Crystal  Case  Method  Mo-N internuclear distance for the bond broken in going from reactants to products [angstrom]  MBO(Mo–N) for the bond broken during the reaction  Al-C internuclear distance for the bond broken in going from reactants to products [angstrom]  MBO(Al–C) for the bond broken during the reaction  Mo–C distance (bond formed in the reaction) [angstrom]  MBO of the Mo–C bond that forms in the reaction
the reactant complex of the gas-phase ligand exchange Mo((CH3)3CN)2(N(CH3)2)2 + Al(CH3)3 → Mo((CH3)3CN)2(N(CH3)2)(CH3) + Al(N(CH3)2)(CH3)2  singlet  ωB97X-D3(BJ)  2.08  0.64  1.99  1.04  3.63  0.04